Simulation summary

When TlTa2 (I4/mmm, #139) is calculated with rSCAN, the volume per atom is 20 Å³ per atom.

When PtRu3 (Pm-3m, #221) is calculated with r2SCAN+rVV10, the electronic DOS in a window of about ±0.2 eV centered on the Fermi energy is 0.955 states/eV per atom and the ⟨v_F⟩ is 6.377 10⁵ m/s.

We ran hybrid DFT (HSE06) on AlInPt2Mg4 (P-6m2, #187) (remark: without LO-TO splitting) and found that its highest optical phonon frequency at Γ is 312 cm-1.

We ran DFT (r2SCAN) on Cu2Na4RbCsS4 (Cmmm, #65) and found that its direction-averaged hole mass m_h (harmonic mean) is 1.707 m₀ and its Γ-point frequency of the computational cell's topmost phonon branch is 426.6 cm-1.

We ran PET-MAD-S 1.6 (machine-learned potential) on PtCuRh4Sc2B2 (I4/mmm, #139) (remark: doubtful: the cell and its end members may not have kept one structure) and found that its formation energy referenced to the P4/mmm phases of ScRh2PtB and ScRh2CuB is 1.682 meV per atom.

We ran DFT (r2SCAN) on SnLaNaO4 (P4/nmm, #129) and found that its volume per atom is 15 Å³ per atom.

We ran DFT (r2SCAN) on Sr3AlO (Pm-3m) and found that its electronic DOS in a window of about ±0.2 eV centered on the Fermi energy is 0.890 states/eV per atom, its isotropically averaged Drude plasma energy is 3.003 eV and its orientation-averaged ρλ product is 21.42 10⁻¹⁶ Ω m².

We ran hybrid DFT (HSE06) on ZnIrTa (Imm2, #44) (remark: without LO-TO splitting) and found that its highest optical phonon frequency at Γ is 234 cm-1.

We ran DFT (r2SCAN) on chernovite (YAsO4) and found that its ΔH_f is -2.7 eV per atom.

When Co2TaB2 (I4/mmm, #139) (-2.25% equibiaxial strain in (110), other strain components zero) is calculated with hybrid DFT (HSE06), the lowest zone-center optical phonon frequency (negative if imaginary) is 166.6 cm-1.

We ran DFT (r2SCAN) on PbLiP (P4/nmm, #129) and found that its electron band mass is 0.19 m₀.

When MoSrF6 (P312, #149) is calculated with DFT (r2SCAN) (remark: without LO-TO splitting), the highest optical phonon frequency at Γ is 615 cm-1.

When C2N2 (Pbca, #61) is calculated with HSE06+D3 (remark: doubtful: two programs disagree under rVV10), the a is 6.105 angstrom.

We ran DFT (PBEsol) on AlNbO4 (F-43m) and found that its Hill-averaged Poisson ratio is 0.401, its polycrystalline P-wave velocity is 7.585 km/s, its transverse elastic wave velocity in the polycrystal is 3.088 km/s and its Debye temperature Θ_D from the average sound velocity is 362.6 K.

When GaAgO2 (I-42d, #122) is calculated with SevenNet-0 (machine-learned potential), the lowest zone-center optical phonon frequency (negative if imaginary) is 42.37 cm-1.

We ran PET-OMat-S (machine-learned potential) on CoRhP (P4/nmm, #129) and found that its elastic constant C44 is 76.94 GPa, its Hill-averaged Poisson ratio is 0.318, its polycrystalline P-wave velocity is 6.260 km/s, its transverse elastic wave velocity in the polycrystal is 3.232 km/s and its Debye temperature Θ_D from the average sound velocity is 470.0 K.